Calculated properties

HISS run on As on Ga's site near the interface of Al2O3 on As-terminated In0.5Ga0.5As(001), 2.3 Å into the In0.5Ga0.5As from interface 1, the upper As-terminated (001) face of In0.5Ga0.5As against Al2O3 (remark: one site in one model; the same calculation in HSE06 missed its lab check) finished: (+2/+1) charge transition level above the VBM of In0.5Ga0.5As = 0.15 eV, (+1/0) charge transition level above the VBM of In0.5Ga0.5As = 0.43 eV